DFT results

PBEsol ΔSCF on r2SCAN+rVV10 geometries run on clean C54 TiSi₂(001) surface, C atom (in C4F5; bonded to 2 F and 2 C; one of 2 alike) of reacted octafluorocyclobutane (split into F (on Ti), C4F5 (on Ti) and 2 × F (on Si and Ti)), at a coverage of 0.64/nm² (remark: its lab check passed, but had no case like this; the thin slab distorts; the surface is metastable, as it has a lower form; other products may be lower) finished: core-level C 1s binding energy (from the Fermi level, calibrated to one measured line) = 288.93 eV
HSE06 ΔSCF on r2SCAN+rVV10 geometries run on bare Si(100), with buckled dimers (p(2×2)), C atom (in C4F6, which has no bond to the surface; bonded to F and 2 C; one of 2 alike) of reacted octafluorocyclobutane (split into C4F6 (with no bond to the surface) and 2 × F (on Si)), coverage 0.85 per nm² (remark: its lab check passed, but had no case like this; other products may be lower; less sure, as electrons probably drifted into a level that the hole pulls down) finished: core-level C 1s binding energy (from the vacuum level of the adsorbate-free surface, calibrated to one measured line) = 293.64 eV
PBEsol ΔSCF on r2SCAN+rVV10 geometries run on α-cristobalite SiO₂(101) with 4.9 Q³ silanols/nm², C atom (in C8H21HfO4; bonded to 3 H and C; C-C 1.51 Å; one of 2 alike) of reacted Hf(OEt)4 (turned into C8H21HfO4 (with H from the slab, on O)), at a coverage of 0.61/nm² (remark: its lab check passed, but had no case like this; other products may be lower) finished: core-level C 1s binding energy (from the vacuum level of the adsorbate-free surface, calibrated to one measured line) = 290.37 eV
r2SCAN ΔSCF on r2SCAN+rVV10 geometries run on amorphous Al2O3 with 7.2 OH per nm², C atom (bonded to 2 H, C and Ru) of intact adsorbed RuCpEt(CO)2, coverage 0.90 per nm² (remark: its lab check passed, but had no case like this; one small patch, and a learned potential made the glass; the surface is metastable, as it has a lower form) finished: core-level C 1s binding energy (from the vacuum level of the adsorbate-free surface, calibrated to one measured line) = 289.27 eV
HSE06 ΔSCF on r2SCAN+rVV10 geometries run on gaseous carbon tetrachloride (CCl4), C atom (bonded to 4 Cl), isolated-molecule calculation finished: core-level C 1s binding energy (from the vacuum level, calibrated to one measured line) = 296.78 eV, core-level C 1s binding-energy shift (relative to C bonded to 4 H in gaseous CH4) = 5.94 eV
r2SCAN ΔSCF on r2SCAN+rVV10 geometries run on bare AlN(10-10), C atom (bonded to 2 H and C, and to N of the surface) of intact adsorbed C2H4, coverage 1.08 per nm² (remark: its lab check passed, but had no case like this) finished: core-level C 1s binding energy (from the vacuum level of the adsorbate-free surface, calibrated to one measured line) = 290.05 eV
HSE06 ΔSCF on r2SCAN+rVV10 geometries run on am-InGaZnO₄ with a surface OH concentration of 6.9 per nm², C atom (in C10H14InO4; bonded to 3 H and C; one of 4 alike) of the adsorbed product of the step O-H* + In(acac)3 → O-In(acac)2* + Hacac, at a coverage of 0.86/nm² (remark: its lab check passed, but had no case like this; one small patch, and a learned potential made the glass; the surface is metastable, as it has a lower form; the product may have lower forms) finished: core-level C 1s binding energy (from the vacuum level of the adsorbate-free surface, calibrated to one measured line) = 289.95 eV
r2SCAN ΔSCF on r2SCAN+rVV10 geometries run on Si₃N₄(0001) (β phase, NH₂: 6.0 nm⁻², NH: 6.0 nm⁻²), C atom (in C2H11AlHfN3; bonded to 3 H and Al; C-Al 2.00 Å) of the adsorbed product of the step Hf-N-H* + AlMe3 → Hf-N-AlMe2* + CH4 (earlier: HfCl4 binds at N-H and loses Cl as HCl, then NH3 replaces the grafted group's Cl with NH2, releasing HCl (three times)), at a coverage of 0.67/nm² (remark: its lab check passed, but had no case like this; the product may have lower forms) finished: core-level C 1s binding energy (from the vacuum level of the adsorbate-free surface, calibrated to one measured line) = 287.06 eV
r2SCAN ΔSCF on r2SCAN+rVV10 geometries run on TiN(100) (clean surface), C atom (in C3H7Cl2Si; bonded to 3 H and C) of reacted Si(nPr)Cl3 (split into C3H7Cl2Si (on Ti) and Cl (on Ti)), at a coverage of 0.86/nm² (remark: its lab check passed, but had no case like this; other products may be lower) finished: core-level C 1s binding energy (from the Fermi level, calibrated to one measured line) = 285.38 eV
HSE06 ΔSCF on r2SCAN+rVV10 geometries run on gaseous chlorodimethylaluminium (AlMe2Cl), C atom (bonded to 3 H and Al; one of 2 alike), isolated molecule (remark: its lab check passed, but lacked some of these elements) finished: core-level C 1s binding energy (from the vacuum level, calibrated to one measured line) = 289.94 eV, core-level C 1s binding-energy shift (relative to C bonded to 4 H in gaseous CH4) = -0.90 eV
PBEsol ΔSCF on r2SCAN+rVV10 geometries run on clean W(110) surface, C atom (in CH3; bonded to 3 H, and to 3 W of the surface) of the adsorbed product of the step AlMe3 → AlMe2* + Me*, at a coverage of 0.88/nm² (remark: its lab check passed, but had no case like this; the product may have lower forms) finished: core-level C 1s binding energy (from the Fermi level, calibrated to one measured line) = 284.63 eV
HSE06 ΔSCF on r2SCAN+rVV10 geometries run on bare m-ZrO₂(1̄11) surface, C atom (in C5HF6O2; bonded to H and 2 C) of reacted hexafluoroacetylacetone (enol) (split into C5HF6O2 (on Zr) and H (on O)), at a coverage of 0.75/nm² (remark: its lab check passed, but had no case like this; other products may be lower) finished: core-level C 1s binding energy (from the vacuum level of the adsorbate-free surface, calibrated to one measured line) = 290.36 eV
RPBE ΔSCF on r2SCAN+rVV10 geometries run on Mo(110), with half a layer of O in threefold hollows (2×1), C atom (in C6H18N3Ti; bonded to 3 H and N; one of 6 alike) of the adsorbed product of the step Ti(NMe2)4 → Ti(NMe2)3* + NMe2*, coverage 0.89 per nm² (remark: its lab check passed, but had no case like this; the product may have lower forms) finished: core-level C 1s binding energy (from the Fermi level, calibrated to one measured line) = 285.38 eV
RPBE ΔSCF on r2SCAN+rVV10 geometries run on clean Ir(111) surface, C atom (in C3H9Si; bonded to 3 H and Si; one of 3 alike) of reacted SiMe3Cl (split into C3H9Si (on Ir) and Cl (on Ir)), at a coverage of 0.98/nm² (remark: its lab check passed, but had no case like this; other products may be lower) finished: core-level C 1s binding energy (from the Fermi level, calibrated to one measured line) = 282.97 eV
RPBE ΔSCF on r2SCAN+rVV10 geometries run on gaseous (diethylamino)silane (SiH3(NEt2)), C atom (bonded to 2 H, N and C; one of 2 alike), isolated-molecule calculation finished: core-level C 1s binding energy (from the vacuum level, calibrated to one measured line) = 291.30 eV, core-level C 1s binding-energy shift (relative to C bonded to 4 H in gaseous CH4) = 0.46 eV
r2SCAN ΔSCF on r2SCAN+rVV10 geometries run on Ru(0001), with a quarter layer of O in hcp hollows (2×2), C atom (in C14H17Ru; bonded to H, 2 C and Ru; one of 7 alike) of the adsorbed product of the step Ru(EtCp)2 → C14H17Ru* + H* (Ru(EtCp)2 dissociates at a C-H bond of an ethyl's CH3), coverage 0.99 per nm² (remark: its lab check passed, but had no case like this; the product may have lower forms) finished: core-level C 1s binding energy (from the Fermi level, calibrated to one measured line) = 284.34 eV
r2SCAN ΔSCF on r2SCAN+rVV10 geometries run on gaseous trifluoroacetylacetone (enol) (Htfac), C atom (bonded to 3 F and C), isolated molecule finished: core-level C 1s binding energy (from the vacuum level, calibrated to one measured line) = 298.22 eV, core-level C 1s binding-energy shift (relative to C bonded to 4 H in gaseous CH4) = 7.38 eV, initial-state part of the C 1s shift (relative to C bonded to 4 H in gaseous CH4) = 7.68 eV, final-state (screening) part of the C 1s shift (relative to C bonded to 4 H in gaseous CH4) = -0.30 eV
HSE06 ΔSCF on r2SCAN+rVV10 geometries run on bare m-HfO₂(1̄11) surface, C atom (bonded to 3 H and O) of intact adsorbed MeOH, at a coverage of 0.76/nm² (remark: its lab check passed, but had no case like this) finished: core-level C 1s binding energy (from the vacuum level of the adsorbate-free surface, calibrated to one measured line) = 291.87 eV
HSE06 ΔSCF on r2SCAN+rVV10 geometries run on GaN(101̄0) (clean surface), C atom (bonded to 3 H and C) of intact adsorbed acetic acid, at a coverage of 1.01/nm² (remark: its lab check passed, but had no case like this; at best metastable, as a reacted form is lower) finished: core-level C 1s binding energy (from the vacuum level of the adsorbate-free surface, calibrated to one measured line) = 288.89 eV
RPBE ΔSCF on r2SCAN+rVV10 geometries run on clean Cu(111) surface, C atom (bonded to 2 H, O and C) of intact adsorbed EtOH, at a coverage of 1.14/nm² (remark: the hole is probably overscreened in this small cell) finished: core-level C 1s binding energy (from the Fermi level, calibrated to one measured line) = 286.59 eV
RPBE ΔSCF on r2SCAN+rVV10 geometries run on clean Rh(111) surface, C atom (bonded to 3 H and Si; C-Si 1.87 Å; one of 3 alike) of intact adsorbed SiMe4, at a coverage of 1.01/nm² (remark: its lab check passed, but had no case like this; the hole is probably overscreened in this small cell; a charge-transfer final state, so the main line may lie higher) finished: core-level C 1s binding energy (from the Fermi level, calibrated to one measured line) = 284.50 eV
RPBE ΔSCF on r2SCAN+rVV10 geometries run on bare RuAl(110), C atom (bonded to H and 2 C, and to Ru of the surface; one of 3 alike) of intact adsorbed pyridine, coverage 1.00 per nm² (remark: its lab check passed, but had no case like this) finished: core-level C 1s binding energy (from the Fermi level, calibrated to one measured line) = 284.19 eV
RPBE ΔSCF on r2SCAN+rVV10 geometries run on NiAl(110) (clean surface), C atom (bonded to 3 H and Al; one of 2 alike) of intact adsorbed AlMe2Cl, at a coverage of 1.08/nm² (remark: its lab check passed, but had no case like this) finished: core-level C 1s binding energy (from the Fermi level, calibrated to one measured line) = 282.93 eV
r2SCAN ΔSCF on r2SCAN+rVV10 geometries run on MgO(100) (clean surface), C atom (bonded to 3 H and Al, and to Mg of the surface) of intact adsorbed AlMe3, at a coverage of 0.71/nm² (remark: its lab check passed, but had no case like this) finished: core-level C 1s binding energy (from the vacuum level of the adsorbate-free surface, calibrated to one measured line) = 287.76 eV